DFT results

w-AlN, Feᵢ, q = +3, spin S = 1/2 by r2SCAN + T-matrix (remark: not checked against measurements; the defect's scattering is probably a little low; a charged defect's resonance can depend on the cell's size; leaves out scattering by the defect's spin or reorientation) → ν_res, lowest resonant scattering frequency of phonons, sharp or broad, from phase shifts 5.7 THz